DFT results

Crystal & Symmetry & Method & Enthalpy of formation [eV per atom] & lab value \\
\hline
NH4BeF3 & P2_1/c, No. 14 & r2SCAN+D3 & -1.82 & - \\
HfTe3 & P2_1/m, No. 11 & rev-vdW-DF2 & -0.62 & - \\
La7Ge2As5 & Cmmm, No. 65 & r2SCAN+rVV10 & -1.57 & - \\
rock-salt KBr & - & r2SCAN+rVV10 & -1.98 & formation enthalpy = -393.8 kJ/mol, or -2.0407 eV/atom (B1, 298.15 K) \\
Y3Sc2Ge3 & P6_3/mcm, No. 193 & GGA-PBE & -0.85 & - \\
CuScTe2 & Cc, No. 9 & HSE06 hybrid DFT & -0.92 & - \\
Tl2PbS2 & R-3m, No. 166 & r2SCAN meta-GGA & -0.53 & - \\
TiV4B4P3 & Amm2, No. 38 & r2SCAN+rVV10 & -0.84 & - \\
RhIrGa2 & Fm-3m & GGA-PBEsol & -0.56 & - \\
WP2 & Cmc21 & r2SCAN meta-GGA & -0.41 & - \\
SrNiZnSi2 & I-4m2, No. 119 & GGA-PBEsol & -0.46 & - \\
Ba5Ga & P-62m, No. 189 & r2SCAN meta-GGA & 0.01 & - \\
TlAgF2 & Pmmn & r2SCAN meta-GGA & -1.50 & - \\
BiI2Cl & C2/m, No. 12 & r2SCAN meta-GGA & -0.71 & - \\
YSb3 & Pm-3m, No. 221 & r2SCAN meta-GGA & -0.38 & - \\
FeOsAu3Al3 & P4mm, No. 99 & r2SCAN meta-GGA & -0.29 & - \\
Pd2CuIn & P4/mmm, No. 123 & GGA-PBEsol & -0.41 & - \\
TaC & P6_3/mmc, No. 194 & r2SCAN meta-GGA & -0.57 & TaC (Fm-3m): formation enthalpy = -34.1 kcal/mol (298.15 K) \\
NaCd2SbTe & P3m1 & r2SCAN meta-GGA & -0.51 & - \\
TiGa2Ge & I4/mmm, No. 139 & r2SCAN meta-GGA & -0.28 & - \\
NiCuAl3 & P3m1, No. 156 & r2SCAN meta-GGA & -0.46 & - \\
Sc3NiC4 & Immm, No. 71 & r2SCAN meta-GGA & -0.54 & - \\
SiSbH & Cmc2_1, No. 36 & r2SCAN+rVV10 & 0.10 & - \\
Ra2NiPdH6 & I4/mmm, No. 139 & r2SCAN meta-GGA & -0.44 & - \\